Compound  Space group  Case  Theory  Remark  Result
CuAl  #12  Co_Al, the 4i Al position whose shortest interatomic distance is 2.43 Å, to Cu, lattice parameter β = 125°  RPBE + defect scattering theory  not checked against measurements; the functionals differ widely  average residual resistivity per at.% over crystal directions, dilute limit 14.2 μΩ cm per at.%
4H-SiC  P63mc  Al on Si's site next to a vacancy of C, 4H polytype, charge 0, spin 1/2, on the hexagonal site of C and the quasi-cubic site of Si, about Cs symmetry, nucleus: Si with 4 C at 1.88 to 1.89 Å, 6.27 Å from the atom with the most spin, mean of 2 alike  HSE06  the isotropic part lacks core polarization  weakest principal silicon-29 hyperfine coupling -14.2 MHz; median-magnitude eigenvalue of A(²⁹Si) -14.6 MHz; largest-magnitude principal value of the ²⁹Si hyperfine tensor -17.8 MHz
bare a-InGaZnO₄  -  surface In atom (bonded to 4 O, and to Cl of the adsorbate; 1.1 Å below the adsorbate-free surface's top heavy atom) beside intact adsorbed Si2Cl6, adsorbed at an areal density of 0.86/nm²  HSE06 ΔSCF on r²SCAN+rVV10 geometries  its lab check passed, but had no case like this; one small patch, and a learned potential made the glass; at best metastable, as a reacted form is lower  In 3d5/2 core-level shift with respect to the substrate line 0.48 eV
CH₂CO* on Co(0001)  -  -  RPBE//rev-vdW-DF2  the same calculation in rev-vdW-DF2 missed its lab check  ΔE_ads (negative for stable adsorption) -0.37 eV; formation energy E_f with respect to gaseous CH₄, H₂O and H₂ 3.58 eV